crystal & space group & method & shear modulus (Hill average) [GPa] & Young's modulus (Hill average) [GPa] & elastic constant C11 [GPa] & elastic constant C12 [GPa] & elastic constant C44 [GPa] & Poisson's ratio (Hill average) \\
\hline
rock-salt ScN & Fm$\bar{3}$m, no. 225 & DFT-LDA & 178.9 & 426.6 & 473.0 & 109.9 & 177.2 & 0.192 \\